Crystal & System & Method & Remark & Result \\
\hline
amorphous In-Zn mixed oxide with a molar In-to-Zn ratio of 1:3 & O atom (bonded to 2 In and 2 Zn; 3.25 Å from the defect) at an O vacancy (charge +2; the missing O was bonded to 1 In and 3 Zn; nearest metals Zn at 2.2 Å, Zn at 2.4 Å, Zn at 2.4 Å, In at 2.6 Å and Zn at 3.1 Å) & LAK on r²SCAN geometries & such values missed their lab check; a learned potential made the glass & ¹⁷O quadrupolar coupling constant C_Q -2.64 MHz \\
amorphous mixed oxide of indium, gallium and zinc in the atomic proportions 1:4:1 & O atom (bonded to 2 Ga and 1 Zn; to 1 In, 2 Ga and 1 Zn without the defect; 3.63 Å from the defect) at an O vacancy (charge +2; the missing O was bonded to 2 Ga and 1 Zn; nearest metals Ga at 1.6 Å, Ga at 2.4 Å, Zn at 2.7 Å, Ga at 3.0 Å and Ga at 3.5 Å) & LAK on r²SCAN geometries & such values missed their lab check; a learned potential made the glass; includes a lasting rearrangement of the glass & ¹⁷O quadrupolar coupling constant C_Q 4.67 MHz \\
amorphous In-Ga oxide (In:Ga = 1:2) & O atom (bonded to 2 In and 1 Ga; 3.82 Å from the defect) at an O vacancy holding two H (charge 0; as two H on metals; the missing O was bonded to 2 Ga; nearest metals Ga at 1.7 Å, Ga at 1.9 Å, Ga at 2.6 Å, In at 3.4 Å and In at 3.5 Å) & r2SCAN meta-GGA & such values missed their lab check; a learned potential made the glass; includes a lasting rearrangement of the glass & ¹⁷O quadrupolar coupling constant C_Q 5.23 MHz; electric-field-gradient (EFG) asymmetry η 0.09 \\
amorphous Ga-Zn mixed oxide with a molar Ga-to-Zn ratio of 2:1 & O atom (bonded to 3 Ga; 3.00 Å from the defect) at interstitial H (charge -1; as a hydroxyl; nearest metals Ga at 2.4 Å, Ga at 2.6 Å, Ga at 2.8 Å, Ga at 2.9 Å and Ga at 3.1 Å) & HSE06 on r²SCAN geometries & such values missed their lab check; a learned potential made the glass; metals trap two of the electrons & ¹⁷O quadrupolar coupling constant C_Q 6.01 MHz \\
amorphous Ga-Zn mixed oxide with a molar Ga-to-Zn ratio of 1:5 & O atom (bonded to 4 Zn; 3.51 Å from the defect) at an O vacancy (charge +2; the missing O was bonded to 4 Zn; nearest metals Zn at 2.1 Å, Zn at 2.4 Å, Zn at 2.5 Å, Zn at 2.5 Å and Zn at 3.0 Å) & HSE06 on r²SCAN geometries & such values missed their lab check; a learned potential made the glass & ¹⁷O quadrupolar coupling constant C_Q -1.28 MHz \\
amorphous Ga-Zn mixed oxide with a molar Ga-to-Zn ratio of 1:2 & O atom (bonded to 2 Ga and 1 Zn; 3.18 Å from the defect) at interstitial H (charge -1; as a hydroxyl; nearest metals Zn at 2.4 Å, Zn at 2.6 Å, Zn at 2.6 Å, Zn at 2.6 Å and Zn at 2.7 Å) & LAK on r²SCAN geometries & such values missed their lab check; a learned potential made the glass; metals trap two of the electrons, and in HSE06 such forms are almost never as stable as charge +1; includes a lasting rearrangement of the glass & ¹⁷O quadrupolar coupling constant C_Q 5.35 MHz \\
amorphous Ga-Zn mixed oxide with a molar Ga-to-Zn ratio of 5:1 & O atom (bonded to 2 Ga and 1 Zn; 2.82 Å from the defect) at an O vacancy holding one H (charge +1; as H on metal; the missing O was bonded to 2 Ga and 1 Zn; nearest metals Ga at 2.0 Å, Ga at 2.0 Å, Zn at 2.6 Å, Ga at 3.1 Å and Ga at 3.3 Å) & HSE06 on r²SCAN geometries & such values missed their lab check; a learned potential made the glass & ¹⁷O quadrupolar coupling constant C_Q 5.68 MHz \\
melt-quenched amorphous InGaZnO$_4$ (quench rate 270 K/ps) & O atom (bonded to 2 In and 2 Zn; 3.48 Å from the defect) at interstitial H (charge +1; as a hydroxyl; nearest metals Zn at 2.6 Å, In at 2.6 Å, In at 2.7 Å, Zn at 2.9 Å and Ga at 3.2 Å) & LAK on r²SCAN geometries & such values missed their lab check; a learned potential made the glass; includes a lasting rearrangement of the glass & ¹⁷O quadrupolar coupling constant C_Q 2.67 MHz \\
amorphous mixed oxide of indium, gallium and zinc in the atomic proportions 2:3:1 & O atom (bonded to 3 In and 1 Zn; 3.48 Å from the defect) at interstitial H (charge -1; as H on metal; nearest metals In at 1.8 Å, Zn at 1.9 Å, Ga at 2.3 Å, In at 2.6 Å and In at 3.5 Å) & r2SCAN meta-GGA & such values missed their lab check; a learned potential made the glass; usually not the lowest form at this charge; includes a lasting rearrangement of the glass & ¹⁷O quadrupolar coupling constant C_Q 1.14 MHz; electric-field-gradient (EFG) asymmetry η 0.72 \\
amorphous In-Zn mixed oxide with a molar In-to-Zn ratio of 2:1 & O atom (bonded to 4 In; 3.04 Å from the defect) at an O vacancy (charge +2; the missing O was bonded to 3 In; nearest metals In at 2.0 Å, In at 2.0 Å, In at 2.2 Å, In at 3.4 Å and In at 3.4 Å) & r2SCAN meta-GGA & such values missed their lab check; a learned potential made the glass & ¹⁷O quadrupolar coupling constant C_Q -2.51 MHz; electric-field-gradient (EFG) asymmetry η 0.25 \\
amorphous In-Ga-Zn oxide (In:Ga:Zn = 2:1:3) & O atom (bonded to 2 In and 2 Ga; 3.65 Å from the defect) at interstitial H (charge -1; as a hydroxyl; nearest metals Zn at 2.3 Å, In at 2.5 Å, Zn at 2.6 Å, In at 2.8 Å and In at 2.8 Å) & HSE06 on r²SCAN geometries & such values missed their lab check; a learned potential made the glass; it may ionize in a larger cell; metals trap two of the electrons, and in HSE06 such forms are almost never as stable as charge +1 & ¹⁷O quadrupolar coupling constant C_Q 2.65 MHz \\
amorphous In-Zn oxide (In:Zn = 1:5) & O atom (bonded to 4 Zn; 3.73 Å from the defect) at interstitial H (charge -1; as H on metal; nearest metals Zn at 1.6 Å, Zn at 1.6 Å, Zn at 2.6 Å, Zn at 2.7 Å and Zn at 2.9 Å) & r2SCAN meta-GGA & such values missed their lab check; a learned potential made the glass; the structure isn't a minimum in HSE06; usually not the lowest form at this charge; includes a lasting rearrangement of the glass & ¹⁷O quadrupolar coupling constant C_Q 2.49 MHz; electric-field-gradient (EFG) asymmetry η 0.19 \\
amorphous In-Ga mixed oxide with a molar In-to-Ga ratio of 1:1 & O atom (bonded to 2 In and 1 Ga; 2.74 Å from the defect) at interstitial H (charge +1; as a hydroxyl; nearest metals Ga at 2.4 Å, Ga at 2.4 Å, In at 2.8 Å, In at 2.9 Å and Ga at 3.0 Å) & LAK on r²SCAN geometries & such values missed their lab check; a learned potential made the glass; includes a lasting rearrangement of the glass & ¹⁷O quadrupolar coupling constant C_Q 5.94 MHz \\
amorphous In-Ga-Zn oxide (In:Ga:Zn = 10:1:1) & O atom (bonded to 4 In; 2.77 Å from the defect) at an O vacancy holding two H (charge 0; as two H on metals; the missing O was bonded to 2 In and 1 Ga; nearest metals In at 1.8 Å, In at 2.1 Å, Ga at 2.9 Å, In at 3.2 Å and In at 3.5 Å) & LAK on r²SCAN geometries & such values missed their lab check; a learned potential made the glass & ¹⁷O quadrupolar coupling constant C_Q -2.36 MHz \\
amorphous In-Ga-Zn oxide (In:Ga:Zn = 3:2:1) & O atom (bonded to 3 In at 2.11 to 2.15 Å), defect-free, quenched sample 3 & LAK on r²SCAN geometries & such values missed their lab check; a learned potential made the glass & ¹⁷O quadrupolar coupling constant C_Q 4.59 MHz \\
amorphous Ga-Zn mixed oxide with a molar Ga-to-Zn ratio of 1:1 & O atom (bonded to 2 Ga and 1 Zn; 3.79 Å from the defect) at an O vacancy (charge +2; the missing O was bonded to 2 Ga and 1 Zn; nearest metals Ga at 2.0 Å, Ga at 2.4 Å, Zn at 2.7 Å, Ga at 3.5 Å and Ga at 3.7 Å) & LAK on r²SCAN geometries & such values missed their lab check; a learned potential made the glass & ¹⁷O quadrupolar coupling constant C_Q 6.32 MHz \\